At the DFT-r2SCAN level, CaMg2In (F-43m) shows a bulk modulus of 38 GPa. According to r2SCAN+rVV10, triclinic C$_{13}$H$_{16}$F$_3$NO (P$\bar{1}$, #2) has a CB effective mass m$_e$* at 13° from the a* direction of 3.3 m_0 and an electron effective mass at 2° from the b axis of 7.4 m_0.